{"formula": "Sr2TbAlSe5", "sg": "Cmc21", "case": "Li replacing Sr, 4a position (0, 0.12, 0), optimal growth conditions for forming this defect", "xc": "r²SCAN+rVV10 with HSE06 band edges", "formation energy with Fermi level in mid gap [eV]": 0.57}
{"formula": "Cd3SeS2", "sg": "Fdd2", "case": "S self-interstitial, under the most favorable growth conditions for the defect", "xc": "r²SCAN+rVV10 with HSE06 band edges", "formation energy with Fermi level in mid gap [eV]": 1.52}